DFT results

formula & symmetry & case & theory & remark & effective mass of electrons [mₑ] \\
\hline
MgAl$_2$HfO$_6$ & P4/mmm, no. 123 & - & rev-vdW-DF2 & - & 0.36 \\
PbSrZr$_2$O$_6$ & P4/mmm, no. 123 & - & DFT-PBE & doubtful & 0.81 \\
orthorhombic CaTiO3 & Pnma & +2% biaxial strain in the (001) plane & DFT (r2SCAN) & - & 0.75 \\
K3Bi & Fm-3m & at 2 GPa & DFT-PBE & - & 0.08 \\